Calculations on 1/2⟨110⟩ edge dislocation with an C interstitial in Ni (Fm-3m) (1/2⟨110⟩(111) slip system, dislocation line along ⟨112⟩, one defect every 8.7 Å along the dislocation) with RPBE yield a shortest interatomic distance to C at the core of 1.85 Å, a Löwdin charge on C at the dislocation core of -0.98 e, a local magnetic moment of C at the dislocation core (Hirshfeld partitioning) of 0.02 μB, a distance r from the core center, most stable site of 4.6 Å and a ΔV/V (Voronoi) of its most favorable site in the clean core of 5.3 %.
With DFT (r2SCAN), we obtain for substitutional C on the As site at the As core of the undissociated 60° dislocation in GaAs (F-43m) (Burgers vector 1/2⟨110⟩, line along ⟨110⟩, glide plane (111), core structure: glide set, with a 5/7 ring and a single period, one defect per 16.0 Å of line) a distance between C and its closest neighboring atom at the core, charge -1 of 1.98 Å, a net atomic charge of C at the dislocation core from Löwdin population analysis, charge state -1 of -0.78 e, a distance of the lowest-energy site from the dislocation core centre, charge state -1 of 3.8 Å and an excess Voronoi volume, in the undecorated dislocation core, of the lowest-energy site for defect charge -1 of -7.4 %.
With DFT (r2SCAN), we obtain for C_Si at the 90° Shockley partial in Si (Fd-3m) (Burgers vector 1/6⟨112⟩, line along ⟨110⟩, glide plane (111), core structure: glide set, with the single-period reconstruction, one defect per 15.4 Å of line) a distance between C and its closest neighboring atom at the core, charge 0 of 1.95 Å, a net atomic charge of C at the dislocation core from Löwdin population analysis, charge state 0 of -0.81 e, a distance of the lowest-energy site from the dislocation core centre, charge state 0 of 3.7 Å and an excess Voronoi volume, in the undecorated dislocation core, of the lowest-energy site for defect charge 0 of -6.1 %.
With DFT (r2SCAN), we obtain for carbon on an arsenic site at an antiphase domain boundary lying on (110) in AlAs (F-43m) (laterally displaced from the ideal structure, net charge -1 e (e > 0)) a d_min(C–X) at the site nearest the fault plane, X = any neighboring atom of 2.016 Å and a shortest bond length of C in the bulk-like region away from the fault of 2.018 Å.